InAlN2 (P3m1), neutral In vacancy (site 1 of 3), 36-atom cell, from the pure elements / GGA-PBE / formation energy 5.81 eV
yttrium monoaluminate perovskite, (100) surface, d_slab = 5.3 Å / GGA-PBEsol / ionization energy 5.80 eV